Calculated properties

When tetragonal Cl4 Fe1 Rb2 [I4/mmm, no. 139] is calculated with r²SCAN+U, the calculated density is 3.03 g/cm3 and the energy above the convex hull of competing phases is -11 meV/atom. We ran DFT (r2SCAN) on tetragonal Eu1 K2 Nb1 O4 S1 [P4/nmm, no. 129] and found that its calculated density is 3.91 g/cm3, its energy above the convex hull of competing phases is 52 meV/atom and its cohesive energy Ec is 5.23 eV atom⁻¹. When scheelite-type KIO4 is calculated with rev-vdW-DF2, the calculated density is 3.71 g/cm3 and the energy above the convex hull of competing phases is 104 meV/atom. In the lab, it shows a density of 3.62 g/cm³ (tetragonal, 298 K). We ran DFT (r2SCAN) on ScCuAg [P4/nmm] and found that its calculated density is 7.16 g/cm3, its energy above the convex hull of competing phases is 19 meV/atom, its cohesive energy Ec is 3.85 eV atom⁻¹ and its N(EF) is 0.34 per eV per atom. When orthorhombic Al1 Co2 Si2 [Cmcm, no. 63] is calculated with DFT (r2SCAN), the calculated density is 5.52 g/cm3, the cohesive energy Ec is 4.90 eV atom⁻¹ and the N(EF) is 0.329 per eV per atom. When Mo3SbS3 [R-3] is calculated with r²SCAN+rVV10, the calculated density is 6.30 g/cm3, the energy above the convex hull of competing phases is 160 meV/atom and the cohesive energy Ec is 4.79 eV atom⁻¹. When monoclinic Sr(OH)Cl·H2O [Cm, no. 8] is calculated with r²SCAN+rVV10, the calculated density is 2.62 g/cm3, the energy above the convex hull of competing phases is 29 meV/atom and the cohesive energy Ec is 4.09 eV atom⁻¹. When RbF3 [R-3m] is calculated with r²SCAN+rVV10, the calculated density is 3.72 g/cm3, the energy above the convex hull of competing phases is -28 meV/atom and the cohesive energy Ec is 2.49 eV atom⁻¹. We ran DFT (r2SCAN) on orthorhombic Co1 La1 O3 [Pnma, no. 62] and found that its calculated density is 7.40 g/cm3. Experimentally, Co1 La1 O3 (perovskite, R-3c) has a density of 7.3 g/cm³ (from unit-cell volume). We ran DFT (r2SCAN) on tetragonal Co1 Fe8 Ga1 [P4/m, no. 83] and found that its calculated density is 8.08 g/cm3, its energy above the convex hull of competing phases is 24 meV/atom, its cohesive energy Ec is 4.57 eV atom⁻¹ and its N(EF) is 0.41 per eV per atom. When TlTeS2 [C2/m] is calculated with DFT (PBE), the calculated density is 6.03 g/cm3, the energy above the convex hull of competing phases is 39 meV/atom, the cohesive energy Ec is 2.76 eV atom⁻¹ and the N(EF) is 0.03 per eV per atom. We ran r²SCAN+rVV10 on monoclinic Br1 Na1 O2 Tl4 [C2/c, no. 15] and found that its calculated density is 8.03 g/cm3, its energy above the convex hull of competing phases is 72 meV/atom and its cohesive energy Ec is 3.10 eV atom⁻¹. We ran DFT (r2SCAN) on rhombohedral In6 Ir1 O12 [R-3, no. 148] and found that its calculated density is 7.66 g/cm3, its energy above the convex hull of competing phases is 22 meV/atom and its cohesive energy Ec is 4.52 eV atom⁻¹. We ran DFT (r2SCAN) on Fe2O(AsO4) [I41md] and found that its calculated density is 4.57 g/cm3, its energy above the convex hull of competing phases is 54 meV/atom and its cohesive energy Ec is 4.78 eV atom⁻¹. When tetragonal I5 K4 Tl1 [I4/m, no. 87] is calculated with r²SCAN+rVV10, the calculated density is 3.86 g/cm3, the energy above the convex hull of competing phases is 4 meV/atom and the cohesive energy Ec is 2.83 eV atom⁻¹. We ran DFT (r2SCAN) on ZrOs3 [Pm-3m] and found that its calculated density is 17.63 g/cm3, its energy above the convex hull of competing phases is 299 meV/atom, its cohesive energy Ec is 7.53 eV atom⁻¹ and its N(EF) is 1.15 per eV per atom.